First-principles data

r2SCAN+rVV10//rev-vdW-DF2 predicts that the reaction Ru(PhEt)(chd)* → Ru(cyclo[C(CHCH3)CHCHCHCHCH])(chd)* + H* on Ru(0001) precovered with 0.6 PhEt per nm² (1.59 nm² cell, PhEt: ethylbenzene, chd: 1,3-cyclohexadiene) (remark: the same calculation in rev-vdW-DF2 missed its lab check on clean surfaces' barriers) has an activation barrier from the adsorbed reactant of 0.32 eV and an energy of the transition state less that on the clean surface, both relative to the gas of 0.35 eV.